{"formula": "akermanite Ca2MgSi2O7", "xc": "vdW-DF2", "50th-percentile optical transition energy [eV]": 10.89}
{"formula": "Zr4SiN5", "sg": "R-3m", "xc": "optB88-vdW", "remark": "doubtful", "DOS near E_F (about ±0.2 eV) [states/eV per atom]": 0.376}
{"formula": "SnI3F", "sg": "Pnma", "case": "P = 4.5 GPa", "xc": "B3PW91", "calculated lowest direct band-gap energy E_dir [eV]": 1.352}
{"formula": "CuAl3As2Se2", "sg": "P-4m2", "xc": "DFT (LDA)", "calculated energy gap [eV]": 0.99}
{"formula": "URhIn", "sg": "P-62m", "case": "(0001) in-plane biaxial strain of +1.5%, no out-of-plane cell relaxation", "xc": "PBEsol+SOC", "magnetic moment [μ_B/atom]": 0.51}
{"formula": "Pb3SnS4", "sg": "P4/mmm", "case": "chemically ordered, P4/mmm", "xc": "BLYP", "remark": "doubtful: it includes the strain energy of another functional's geometry", "energy per atom referenced to the Pmn21 atomic arrangement [meV per atom]": 7.326}
{"formula": "Mg2CoAl", "sg": "P63/mmc", "xc": "SevenNet-l3i5 (machine-learned potential)", "lowest zone-center optical phonon frequency (negative if imaginary) [cm⁻¹]": 96.87}
{"formula": "Sr3Ag2Zn2As4", "sg": "P-3m1", "xc": "DFT-PBEsol", "volume [A^3/atom]": 23.4}
{"formula": "Ba4Au2O", "sg": "P21/m", "xc": "DFT-r2SCAN", "volume [A^3/atom]": 37.5}
{"formula": "Be2ZnSe2Te", "sg": "I-4m2", "xc": "DFT-PBEsol", "lowest zone-center optical phonon frequency (negative if imaginary) [cm⁻¹]": 82.72}
{"formula": "3R-AgInO2", "case": "+1.2% [11-20]/[0001] shear strain", "xc": "SevenNet-l3i5 (machine-learned potential)", "total energy per atom referenced to zero strain [meV per atom]": 0.078, "shearing stress (τ) [GPa]": 0.135}
{"formula": "Y2Hf2Rh3", "sg": "R-3m", "xc": "DFT-PBEsol", "volume [A^3/atom]": 20.5}
{"formula": "Sc2TaC2", "sg": "C2/c", "case": "(001)-plane biaxial strain: -1%", "xc": "DFT-HSE06", "DOS near E_F (about ±0.2 eV) [states/eV per atom]": 0.258, "total energy per atom referenced to zero strain [meV per atom]": 3.228, "avg. in-plane stress (+ = tension) [GPa]": -3.655}
{"formula": "Nb6GaAl", "sg": "P-6m2", "xc": "DFT-PBEsol", "DOS near E_F (about ±0.2 eV) [states/eV per atom]": 1.353}
{"formula": "Fe3Zn", "sg": "R-3m", "case": "magnetic ordering: ferromagnetic", "xc": "DFT-r2SCAN", "E_form [eV atom⁻¹]": 0.09}
{"formula": "Lu2InGa2N5", "sg": "I4mm", "xc": "DFT-r2SCAN", "m_e* [m0]": 0.24}
{"formula": "WIrNi4", "sg": "F-43m", "xc": "DFT-r2SCAN", "DOS near E_F (about ±0.2 eV) [states/eV per atom]": 1.028}
{"formula": "PbGe3Si14C2", "sg": "Pm", "case": "(100)-plane biaxial strain: -2%", "xc": "DFT-r2SCAN", "longest Ge bond length in the first coordination shell [Å]": 2.394, "strain perpendicular to the (100) plane [%]": 1.595}
{"formula": "CdS", "sg": "Cmcm", "xc": "vdW-DF-C09", "calculated energy gap [eV]": 0.19, "experimental value": "CdS (β): band gap = 2.5 eV (single crystal)"}
{"formula": "ZrGaNi6", "sg": "P4/mmm", "xc": "r²SCAN+rVV10", "E_form [eV atom⁻¹]": -0.33}
{"formula": "TaNb2Cr4Mo", "sg": "Pmmm", "xc": "DFT-HSE06", "E_form [eV atom⁻¹]": 0.68}
{"formula": "Pb5SSe3Te", "sg": "R3m", "xc": "DFT-PBEsol", "remark": "doubtful: the gap is so narrow that the bands may be inverted", "m_e* [m0]": 0.11}
{"formula": "ordered Sn0.5Ge0.5Te", "sg": "R-3m", "xc": "PET-OMAD-S (machine-learned potential)", "volume [A^3/atom]": 28.2}
{"formula": "Sr2Co3Ag4", "sg": "Fmmm", "xc": "DFT-HSE06", "remark": "not the ground state", "magnetic moment [μ_B/atom]": 0.57}